[Cu(NCS)(H₂O)₃]⁰(aq), distorted tetrahedral, singlet, ligand bound by 1 N; ligand, in any protonation state: thiocyanate
functional: B3LYP-D4/C-PCM with no outer waters
highest harmonic vibrational frequency: 3839 1/cm

aqueous C10H18N2O8²⁺, singlet, protonated at amine N ×2 and carboxyl O ×4; ligand, in any protonation state: ethylenediaminetetraacetate
functional: B3LYP-D4/C-PCM with no outer waters
highest harmonic vibrational frequency: 3685 1/cm

[Ru(C₂H₄N₄)(OH)(H₂O)₄]2+ (solvent: water), octahedral, doublet, ligand bound by 1 ring N, protonated at ring N; ligand, in any protonation state: 3-amino-1,2,4-triazole
functional: B3LYP-D4/C-PCM with no outer waters
highest harmonic vibrational frequency: 3801 1/cm

aqueous-phase [Fe(C₃H₂O₄)₂(H₂O)₂]−, octahedral, sextet, ligand bound by 4 carboxyl O; ligand, in any protonation state: malonate
functional: B3LYP-D4/C-PCM with no outer waters
highest harmonic vibrational frequency: 3816 1/cm

[NiF₂(H₂O)₄]⁰(aq), octahedral coordination, spin triplet
functional: B3LYP-D4/C-PCM with no outer waters
highest harmonic vibrational frequency: 3823 1/cm

Sc(C₂O₄)(H₂O)₅⁺ (aq), capped trigonal prismatic, singlet, ligand bound by 2 carboxyl O; ligand, in any protonation state: oxalate
functional: B3LYP-D4/C-PCM with no outer waters
highest harmonic vibrational frequency: 3843 1/cm

[Fe(C₃H₇NO₂)(OH)(H₂O)₄]2+ (solvent: water), octahedral, sextet, ligand bound by 1 carboxyl O, protonated at amine N; ligand, in any protonation state: β-alaninate
functional: B3LYP-D4/C-PCM with no outer waters
highest harmonic vibrational frequency: 3820 1/cm

aqueous [Pt(C2H3N3)(H2O)3]²⁺, square planar, singlet, ligand bound by 1 ring N, protonated at ring N; ligand, in any protonation state: 1,2,4-triazole
functional: B3LYP-D4/C-PCM with no outer waters
highest harmonic vibrational frequency: 3764 1/cm